Calculated properties

tetragonal Ta4WRu3 [I4/mmm, No. 139], neutral Ru vacancy defect (14-fold site), cell size N_atoms = 32
functional: r²SCAN+D3(BJ)+SOC
density of states within about 0.4 eV of the Fermi level: 0.680 states/eV per atom

tetragonal RbCl2F [P4/mmm, No. 123], neutral Cl vacancy defect, cell size N_atoms = 32
functional: DD-RSH-CAM
calculated widest gap near the Fermi level: 5.545 eV
calculated gap between filled and empty levels: 5.545 eV
net spin moment of the cell: 1 μB
largest spin moment on one atom: 0.568 μB

rhombohedral Au [R-3m, No. 166], neutral O interstitial, cell size N_atoms = 27
functional: r²SCAN+D3(BJ)
remark: doubtful
density of states within about 0.4 eV of the Fermi level: 0.234 states/eV per atom

rhombohedral LaH2Cl [R-3m, No. 166], isolated sheet, 1 layer thick
functional: r²SCAN+D3(BJ)
mean electron effective mass: 1.71 m_e

orthorhombic InAu3Sn [Pmmn, No. 59], (100) facet, film thickness 5.5 Å
functional: GGA-PBEsol
work function: 4.61 eV

monoclinic La5YAs6 [C2/m, No. 12], (010) facet, film thickness 19.3 Å
functional: DFT-LDA
remark: doubtful: it includes the strain energy of another functional's geometry
surface energy: 1.31 J/m2

cassiterite (SnO2), Mn incorporated on the Sn sublattice, site fraction 1/8
functional: r²SCANh
calculated widest gap near the Fermi level: 2.211 eV
calculated gap between filled and empty levels: 2.211 eV
net spin moment of the cell: 3 μB
largest spin moment on one atom: 2.957 μB
measured: undoped SnO2 (P42/mnm): band gap 3.6 eV (bulk)

rhombohedral Sn2Si4CGe5 [R3, No. 146]
functional: BEEF-vdW
remark: doubtful: it includes the strain energy of another functional's geometry
formation energy: 0.27 eV/atom

orthorhombic ZnTa2O6 [Imm2, No. 44], N incorporated on the O sublattice (site 2 of 3), site fraction 1/24
functional: r²SCAN
lattice constant a: 5.631 Å
lattice constant b: 7.524 Å
lattice constant c: 5.142 Å
mean distance from the doped site to its 2 nearest neighbours: 1.982 Å
change in volume per atom: 0.450 %

orthorhombic NaO3 [Imm2, No. 44], (010) facet, film thickness 13.5 Å
functional: HISS
remark: doubtful: it includes the strain energy of another functional's geometry
surface energy: 0.54 J/m2

orthorhombic In2Al2NAs3 [Amm2, No. 38], neutral antisite As on the N sublattice, cell size N_atoms = 32
functional: r²SCAN
density of states within about 0.4 eV of the Fermi level: 0.097 states/eV per atom

ZrTiGe [I4/mmm], (001) surface, 22.3 Å film
functional: GGA-PBEsol
surface energy: 1.88 J/m2

tetragonal MnGaGe [P4/nmm, No. 129], Zr incorporated on the Mn sublattice, doped with 25% zirconium
functional: HSE
density of states within about 0.4 eV of the Fermi level: 0.283 states/eV per atom
spin polarisation near the Fermi level: 23.92 %
net spin moment of the cell: 10.93 μB
largest spin moment on one atom: 4.210 μB

HgS [Pnma]
functional: mTASK
hole mass (harmonic mean over directions): 0.802 m_e

orthorhombic KGa3 [F222, No. 22]
functional: r²SCAN
lattice constant a: 8.796 Å
lattice constant b: 8.841 Å
lattice constant c: 14.72 Å

tetragonal Ag5SF4 [I4/m, No. 87]
functional: r²SCAN
density of states within about 0.2 eV of the Fermi level: 0.460 states/eV per atom